DFT results

a-SiO2 with 4.1 surface OH sites per nm², band of the wag of CH2 bonded to two C (mixed with the C-C stretch of CH bonded to two C and Ru; bend of CH bonded to two C and Ru; one mode per cell) at the reacting site before the step O-H* + O-Ru(EtCp)* → (O)2Ru* + EtCpH (earlier: Ru(EtCp)(dmpd) binds at O-H and loses dmpd as Hdmpd; dmpd = 2,4-dimethylpentadienyl), 1.5 nm² cell | r²SCAN+rVV10 (remark: one small patch, and a learned potential made the glass) | share of the named motion in the band: 33 %